Simulation summary

HfO2 (Pca21), C on O's site next to Ti on Hf's site, charge +1, spin 1/2, on the O site with 3 Hf at a mean 2.10 Å, about C1 symmetry, nucleus: O with 3 Hf at 2.04 to 2.12 Å, 2.64 Å from the atom with the most spin by r2SCAN on HSE06 geometries (remark: this charge is never the stable one; the electron may be partly the host's own) -> quadrupole coupling eQVzz/h of ¹⁷O 1.76 MHz, net spin on the atom (in its Voronoi cell) 0.027 electrons